Simulation summary

GaAsSSe3 in P1 was studied in PET-MAD-S 1.6 (machine-learned potential), where its Hill shear modulus equals 13.66 GPa, its isotropic Young's modulus in the Voigt–Reuss–Hill (VRH) scheme equals 33.58 GPa, its Poisson's ratio (Voigt–Reuss–Hill average) equals 0.229, its longitudinal wave velocity of the polycrystalline aggregate equals 3.021 km/s, its polycrystalline shear wave velocity equals 1.791 km/s and its θ_D from elastic constants equals 197.2 K. bismuth antimonate in Cmc21, No. 36 was studied in MACE-MPA-0+D3(BJ) (machine-learned potential), where its Hill shear modulus equals 72.40 GPa, its isotropic Young's modulus in the Voigt–Reuss–Hill (VRH) scheme equals 179.9 GPa, its Poisson's ratio (Voigt–Reuss–Hill average) equals 0.243, its longitudinal wave velocity of the polycrystalline aggregate equals 5.116 km/s, its polycrystalline shear wave velocity equals 2.982 km/s and its θ_D from elastic constants equals 414.5 K. Mg4AsPN6 in Cm, No. 8 was studied in PET-OMat-S+D3(BJ) (machine-learned potential), where its Hill shear modulus equals 76.32 GPa, its isotropic Young's modulus in the Voigt–Reuss–Hill (VRH) scheme equals 194.5 GPa, its max. Γ phonon freq. (computed cell) equals 956.5 1/cm, its Poisson's ratio (Voigt–Reuss–Hill average) equals 0.274, its longitudinal wave velocity of the polycrystalline aggregate equals 8.386 km/s and its polycrystalline shear wave velocity equals 4.676 km/s. Within PBEsol, Sc2InAlN4 in P2/m, No. 10 is found to have a Hill shear modulus of 129.8 GPa, an isotropic Young's modulus in the Voigt–Reuss–Hill (VRH) scheme of 323.5 GPa, a Poisson's ratio (Voigt–Reuss–Hill average) of 0.246, a longitudinal wave velocity of the polycrystalline aggregate of 8.365 km/s and a polycrystalline shear wave velocity of 4.856 km/s. Ba2CaSeO6 in Fm-3m, No. 225 was studied in PBEsol, where its Hill shear modulus equals 71.82 GPa, its isotropic Young's modulus in the Voigt–Reuss–Hill (VRH) scheme equals 180.3 GPa, its elastic tensor component C11 equals 231.4 GPa, its elastic tensor component C12 equals 68.14 GPa and its elastic tensor component C44 equals 65.93 GPa. Within SG4, BaCdSe2 in P63/mmc, No. 194 is found to have a Hill shear modulus of 18.05 GPa, an isotropic Young's modulus in the Voigt–Reuss–Hill (VRH) scheme of 48.48 GPa, an elastic tensor component C11 of 72.14 GPa, an elastic tensor component C12 of 43.85 GPa and an elastic tensor component C13 of 36.54 GPa. Within PET-OMat-S (machine-learned potential), Cu3Sn2S2 in R-3m, No. 166 is found to have a Hill shear modulus of 17.23 GPa, an isotropic Young's modulus in the Voigt–Reuss–Hill (VRH) scheme of 45.38 GPa, an elastic tensor component C11 of 58.79 GPa, an elastic tensor component C12 of 25.70 GPa, an elastic tensor component C13 of 30.15 GPa and an elastic tensor component C33 of 90.61 GPa. SnGe2Se6 in C2/c, No. 15 was studied in MACE-MPA-0+D3(BJ) (machine-learned potential), where its Hill shear modulus equals 14.47 GPa, its isotropic Young's modulus in the Voigt–Reuss–Hill (VRH) scheme equals 36.41 GPa, its Poisson's ratio (Voigt–Reuss–Hill average) equals 0.258, its longitudinal wave velocity of the polycrystalline aggregate equals 2.971 km/s, its polycrystalline shear wave velocity equals 1.696 km/s and its θ_D from elastic constants equals 186.9 K. Ti4NbMo3N4 in I4mm, No. 107 was studied in SevenNet-l3i5 (machine-learned potential), where its Hill shear modulus equals 107.7 GPa, its isotropic Young's modulus in the Voigt–Reuss–Hill (VRH) scheme equals 286.3 GPa, its max. Γ phonon freq. (computed cell) equals 646.5 1/cm, its Poisson's ratio (Voigt–Reuss–Hill average) equals 0.329, its longitudinal wave velocity of the polycrystalline aggregate equals 7.603 km/s and its polycrystalline shear wave velocity equals 3.842 km/s. Within SevenNet-l3i5 (machine-learned potential), Rh2AgZn3 in Cmmm is found to have a Hill shear modulus of 35.48 GPa, an isotropic Young's modulus in the Voigt–Reuss–Hill (VRH) scheme of 98.26 GPa, a Poisson's ratio (Voigt–Reuss–Hill average) of 0.385, a longitudinal wave velocity of the polycrystalline aggregate of 4.415 km/s, a polycrystalline shear wave velocity of 1.910 km/s and a θ_D from elastic constants of 263.4 K. Within PET-OMAD-S (machine-learned potential), xenotime-type lutetium arsenate is found to have a Hill shear modulus of 55.29 GPa, an isotropic Young's modulus in the Voigt–Reuss–Hill (VRH) scheme of 143.5 GPa, an elastic tensor component C11 of 187.6 GPa, an elastic tensor component C12 of 54.43 GPa, an elastic tensor component C13 of 76.46 GPa and an elastic tensor component C33 of 312.5 GPa. Ag2Pd2Al3 in Imm2, No. 44 was studied in PET-OMAD-S (machine-learned potential), where its Hill shear modulus equals 31.23 GPa, its isotropic Young's modulus in the Voigt–Reuss–Hill (VRH) scheme equals 86.45 GPa, its max. Γ phonon freq. (computed cell) equals 308.0 1/cm, its Poisson's ratio (Voigt–Reuss–Hill average) equals 0.384, its longitudinal wave velocity of the polycrystalline aggregate equals 4.567 km/s and its polycrystalline shear wave velocity equals 1.981 km/s. SnGeSTe in R3m was studied in PBEsol, where its Hill shear modulus equals 29.19 GPa, its isotropic Young's modulus in the Voigt–Reuss–Hill (VRH) scheme equals 72.11 GPa, its elastic tensor component C11 equals 97.96 GPa, its elastic tensor component C12 equals 26.18 GPa and its elastic tensor component C13 equals 30.09 GPa. Within SevenNet-0 (machine-learned potential), LaCu4In in F-43m, No. 216 is found to have a Hill shear modulus of 18.39 GPa, an isotropic Young's modulus in the Voigt–Reuss–Hill (VRH) scheme of 51.90 GPa, an elastic tensor component C11 of 118.4 GPa, an elastic tensor component C12 of 87.14 GPa, an elastic tensor component C44 of 20.50 GPa and a Poisson's ratio (Voigt–Reuss–Hill average) of 0.411. Within SevenNet-l3i5 (machine-learned potential), Ta3Te in Pm-3n, No. 223 is found to have a Hill shear modulus of 67.73 GPa, an isotropic Young's modulus in the Voigt–Reuss–Hill (VRH) scheme of 181.2 GPa, an elastic tensor component C11 of 289.7 GPa, an elastic tensor component C12 of 134.2 GPa, an elastic tensor component C44 of 61.76 GPa and a Poisson's ratio (Voigt–Reuss–Hill average) of 0.338. Ni2NbPO7 in Cm, No. 8 was studied in MACE-MPA-0 (machine-learned potential) (remark: not the ground state), where its Hill shear modulus equals 48.69 GPa, its isotropic Young's modulus in the Voigt–Reuss–Hill (VRH) scheme equals 128.7 GPa, its Poisson's ratio (Voigt–Reuss–Hill average) equals 0.321, its longitudinal wave velocity of the polycrystalline aggregate equals 6.535 km/s, its polycrystalline shear wave velocity equals 3.354 km/s and its θ_D from elastic constants equals 484.2 K.